surface step AlF* + H* → Al* + HF* on the Al/Co-terminated CoAl(110) surface | rev-vdW-DF2 (remark: this method puts whole depositions too far uphill) | reaction energy with each species adsorbed separately: 2.71 eV
the reaction Al(CH3)2F* → Al(CH3)2* + F* on Al/Ni-terminated NiAl(110) | r2SCAN+rVV10//rev-vdW-DF2 (remark: this method puts whole depositions too far uphill) | reaction energy with each species adsorbed separately: 0.64 eV
cleavage of adsorbed AlH2(hfac) into surface-bound AlH2 and hexafluoroacetylacetonate fragments on Ru(0001), hfac: hexafluoroacetylacetonate | RPBE//rev-vdW-DF2 (remark: this method puts whole depositions too far uphill) | reaction energy with each species adsorbed separately: 0.81 eV
the reaction Ta(NH3)Br4* → TaBr4* + NH3* on N-terminated ε-TaN(10-11) | optB88-vdW//rev-vdW-DF2 (remark: this method puts whole depositions too far uphill) | reaction energy with each species adsorbed separately: -0.94 eV
clean W(110) surface, reaction Mo(CO)6 → Mo(CO)5* + CO* at a full inhibitor layer of trichloro(propyl)silane (bound by Si(nPr)Cl3 → SiC3H7* + 3 Cl*; 1.3 per nm²), less one molecule per cell,, 1.48 nm² cell | r2SCAN+rVV10 (remark: not checked against measurements) | energy of the adsorbed products relative to the separated reactants: -6.02 eV
methyl-functionalized amorphous SiO2 (model of SiOCH) with 2.8 Si-CH3/nm² and 1.4 OH/nm², reaction OH* + ethanedithiol → C2H5S2* + H2O (ethanedithiol = 1,2-ethanedithiol), 1.45 nm² cell | HSE06-D3(BJ)//r2SCAN+rVV10 (remark: not checked against measurements; one patch of a glass that a learned potential made; the slab may have a lower form) | energy of the adsorbed products relative to the separated reactants: -0.11 eV | overall reaction energy, separated reactants to separated products: 0.08 eV | by-product desorption energy: 0.19 eV
elementary step MoOF3* + * → MoF3* + O* on Mo(111) | optB88-vdW//rev-vdW-DF2 (remark: this method puts whole depositions too far uphill) | reaction energy with each species adsorbed separately: -0.37 eV
bare C54-TiSi2(001), reaction butanal → C4H7O* + H* (by C-H scission), 1.57 nm² cell | RPBE//r2SCAN+rVV10 (remark: not checked against measurements; other bonds change too; the slab has a lower form) | reaction energy before product desorption, relative to the separated reactants, with the surface annealed: -0.60 eV
dissociation of Al(N(CH3)2)Br2* into Al(N(CH3)2)Br* and Br* on Al-terminated Al3Ta(110) | rev-vdW-DF2 (remark: this method puts whole depositions too far uphill) | reaction energy with each species adsorbed separately: 0.41 eV
non-crystalline Si2N2O, reaction Si-O + H2O → Si-OH + H-O of one molecule with one Si-O bond, at one 1.63 Å bond picked for a low transition state, with the attacked Si bonded to 3 O and 1 N, and the leaving O to 2 Si at an angle of 120° to the bond | PBE0-D3(BJ) on r2SCAN+rVV10 geometries (remark: the same calculation in r2SCAN+rVV10 missed its lab check on reaction energies; a learned potential made the glass; the attacked bond doesn't fully break) | ΔEr with respect to the isolated gas molecule and the empty glass host (exothermic if < 0): -0.70 eV
P2(a) → 2 P(a) step on a TaSi2(10-12) slab with Si termination | rev-vdW-DF2 (remark: not checked against measurements; the surface itself rearranges) | reaction energy with each species adsorbed separately: -0.11 eV
Cl-terminated Ge(100)-(2×1), one Cl per dimer atom, etch step (*Ge)2(*GeCl)GeCl + H(g) → (*Ge)2GeHCl + *GeCl• (H• breaking the Ge-Ge dimer bond), 1.28 nm² cell | HSE06-D3(BJ)//r2SCAN+rVV10 with a ωB97M-V cluster correction (remark: not checked against measurements) | ΔE from the separated reactants to the product: -1.50 eV
splitting of CHCNCH* into co-products CHNC* and CH* on the (111) face of iridium | r2SCAN+rVV10//rev-vdW-DF2 (remark: not checked against measurements) | reaction energy with each species adsorbed separately: -0.04 eV
splitting of CH3C(C)(CH3)NH2* into co-products CH3C(C)CH3* and NH2* on the (111) face of nickel | r2SCAN+rVV10//rev-vdW-DF2 (remark: not checked against measurements) | reaction energy with each species adsorbed separately: -0.26 eV
reaction Pt(acac)2* + H* → Pt(acac)* + Hacac* on Si-terminated PtSi(011) (axes b < a < c), Hacac: acetylacetone (enol), acac: acetylacetonate | RPBE//rev-vdW-DF2 (remark: this method puts whole depositions too far uphill) | reaction energy with each species adsorbed separately: -2.01 eV
CHNH2(ads) → NH2(ads) + CH(ads) on γ-TiAl(110) with Al termination | optB88-vdW//rev-vdW-DF2 (remark: not checked against measurements) | reaction energy with each species adsorbed separately: -1.44 eV